DFT results

According to PBEsol on r²SCAN geometries, a single interstitial Ir atom in a-W64B20N16 (initially placed in the largest voids and relaxed, averaged over sites) (remark: the same calculation in r2SCAN missed its lab check; a learned potential made the glass; other atoms move most in some hops; single hops understate the barrier to diffusion) has a smallest single-jump activation barrier of 2.08 eV and a formation energy of the saddle-point configuration of the lowest-barrier hop, with μ_Ir = E(bulk Ir) of 2.16 eV.

At the r2SCAN level, interstitial Al (Al_i) in AlN (defect charge of +1) (remark: such values missed their lab check) shows a N 1s XPS binding energy shift from the pristine host (initial-state approximation, one atom 1.8 Å away from the defect center) of 0.62 eV, an initial-state N 1s BE shift vs. the perfect crystal (avg. of 2 atoms, 1.9 Å from defect center) of 1.59 eV, a N 1s BE(defective) − BE(pristine), initial state only, 2-atom mean for the lower-valued of 2 kinds of site at 2.9 Å from the defect centre of -0.06 eV, an initial-state chemical shift of the nitrogen 1s binding energy, referenced to the perfect lattice, for the atom with the higher value of 2 distinct kinds lying 2.9 Å from the centre of the defect of 0.47 eV and an initial-state N 1s BE shift vs. the perfect crystal (avg. of 2 atoms, 3.5 Å from defect center) of 0.65 eV.

At the r²SCAN on HSE06 geometries level, interstitial H in α-quartz SiO2 (P3221) (charge 0, spin 1/2, about C2 symmetry) (remark: this charge is never the stable one) shows a net spin magnetization summed over all H sites of 0.82 electrons, a net spin magnetization summed over all O sites of 0.18 electrons and a net spin magnetization summed over all Si sites of 0.00 electrons.

At the B2GP-PLYP-D3(BJ)//ωB97X-D3(BJ) level, F-atom loss on electron ionization of gaseous GeFCl2 (products: GeCl2⁺ + F + 2 e⁻) (remark: not checked against measurements) shows a thermodynamic threshold (T = 0 K) of 13.24 eV.

According to r2SCAN, an In atom (neighbours O at 2.12, 2.18, 2.22, 2.36 and 2.41 Å; H at 2.16 Å; nearest metal Ga at 2.93 Å; 2.11 Å from the defect) at an O vacancy holding one H (charge 0; as H on metal; the missing O was bonded to 1 In, 1 Ga and 2 Zn; nearest metals Zn at 1.7 Å, In at 2.1 Å, Ga at 2.3 Å, Zn at 2.4 Å and In at 3.4 Å) in a-InGaZnO4 obtained at a quenching rate of 270 K ps⁻¹ (remark: not checked against measurements; a learned potential made the glass; it may ionize in a larger cell; this method's Ga and In couplings were 30 to 70% too small in two measured radicals; the isotropic part lacks core polarization; this form is never the stable one in HSE06) has a ¹¹⁵In Fermi contact hyperfine coupling of 1811 MHz, a principal ¹¹⁵In hyperfine coupling constant of least magnitude of 1759 MHz, a principal hyperfine parameter Aii of ¹¹⁵In (second largest in magnitude) of 1761 MHz and a principal hyperfine parameter Aii of ¹¹⁵In (largest in magnitude) of 1914 MHz.

According to r²SCAN+rVV10, a surface Mo atom (bonded to H and 10 Mo, and to 2 C of the adsorbate; 0.1 Å above the adsorbate-free surface's top heavy atom) beside reacted AlEt3 (split into C4H10Al (on Mo) and C2H5 (on Mo)) on pristine Mo(110) (adsorbate coverage of 0.89 per nm²) (remark: other products may be lower) has a Mo–H bond length of 2.02 angstrom, a d_min(Mo–Mo) of 2.72 angstrom, a longest Mo-Mo bond distance of 3.18 angstrom, a shortest surface–adsorbate Mo–C distance of 2.31 angstrom and a length of the longest molybdenum–carbon bond to the adsorbed species of 2.50 angstrom.

According to PBE0-D3(BJ), the gas-phase reaction Si(nPr)Cl3 → Si(nPr)Cl2 + Cl has a BDE_298 of 456.1 kJ mol⁻¹ and a ΔrS(298 K, 1 bar) of 142 J/(mol K).

According to HSE06 ΔSCF on r²SCAN+rVV10 geometries, an S atom (in F4S, which has no bond to the surface; bonded to 4 F) of reacted SF6 (split into F4S (with no bond to the surface) and 2 × F (on Si)) on H–Si(100)(2×1) with one Si–H bond per dimer atom (adsorbate coverage of 0.85 per nm²) (remark: not checked against measurements; other products may be lower; less sure, as electrons probably drifted into a level that the hole pulls down; a charge-transfer final state, so the main line may lie higher) has a XPS chemical shift of S 2p3/2 vs. S bonded to 6 F in SF6(g) of -5.74 eV.